Calculated properties

When Rh-site Fe in RhPdZnAl (P4mm) (substituted fraction x = 1/8) is calculated with DFT-HSE06, the mean density of states in a window of roughly ±0.4 eV centred on E_F is 0.189 states/eV per atom.

When a neutral vacant Ru site in Ru4Ir5 (I4/mmm) (supercell of 27 atoms) is calculated with DFT-r2SCAN, the mean density of states in a window of roughly ±0.4 eV centred on E_F is 0.976 states/eV per atom.

When a neutral vacant Mn site in YMn2Al5 (I4/mmm) (supercell of 32 atoms) is calculated with DFT-r2SCAN, the mean density of states in a window of roughly ±0.4 eV centred on E_F is 0.422 states/eV per atom, the DOS spin polarization near E_F is -27.57 %, the total magnetization of the cell is 21.93 μB and the maximum local spin moment is 3.337 μB.

When Ca3TlN (Pm-3m) is calculated with WC, the mean density of states in a window of roughly ±0.4 eV centred on E_F is 0.690 states/eV per atom.

When a neutral Al vacancy (site 4 of 4) in Ca3LaAl8 (R3m) (48-atom cell) is calculated with DFT-PBEsol, the mean density of states in a window of roughly ±0.4 eV centred on E_F is 0.532 states/eV per atom.

When Cr2PtRh5 (P4/mmm) (distant dopant pair) is calculated with r²SCAN+SOC, the mean density of states in a window of roughly ±0.4 eV centred on E_F is 1.023 states/eV per atom, the total magnetization of the cell is 7.633 μB, the maximum local spin moment is 2.883 μB and the largest magnitude of the atomic orbital moment μ_L is 0.072 μB.

When Nb5TiC6 (C2/m) is calculated with HISS, the mean density of states in a window of roughly ±0.4 eV centred on E_F is 0.245 states/eV per atom.

When NbMnNiAl (F-43m) is calculated with DFT (LDA), the mean density of states in a window of roughly ±0.4 eV centred on E_F is 0.818 states/eV per atom.

We ran DFT-r2SCAN on Co substituting for Ni (site 4 of 6) in Mn4FeNi15 (P4/mmm) (3.33% Co) and found that its mean density of states in a window of roughly ±0.4 eV centred on E_F is 0.556 states/eV per atom, its DOS spin polarization near E_F is -36.66 % and its maximum local spin moment is 3.650 μB.

When CsCl-type PdCu is calculated with HSEsol, the mean density of states in a window of roughly ±0.4 eV centred on E_F is 0.473 states/eV per atom.

We ran HSE12 on a neutral interstitial Cu atom in MoVS3Se (Pmm2) (supercell of 24 atoms) and found that its mean density of states in a window of roughly ±0.4 eV centred on E_F is 0.233 states/eV per atom.

We ran BEEF-vdW on Ni substituting for Zn in CaZnSi (P63/mmc) (1 in 8) and found that its mean density of states in a window of roughly ±0.4 eV centred on E_F is 0.354 states/eV per atom.

We ran DFT-PBEsol on Sb-site Pb in Zr3Ti3GaSb2 (P-62m) (substituted fraction x = 1/6) and found that its mean density of states in a window of roughly ±0.4 eV centred on E_F is 0.633 states/eV per atom.

When HfZrTaSe6 (Cm) is calculated with rMGGAC, the mean density of states in a window of roughly ±0.4 eV centred on E_F is 0.342 states/eV per atom.

When Hf2Ni9Sn (P4/mmm) is calculated with DFT-r2SCAN, the mean density of states in a window of roughly ±0.4 eV centred on E_F is 0.366 states/eV per atom.

When neutral antisite Ta on the W sublattice in TaWS4 (R3m) (supercell of 24 atoms) is calculated with r²SCAN+D3(BJ), the mean density of states in a window of roughly ±0.4 eV centred on E_F is 0.430 states/eV per atom.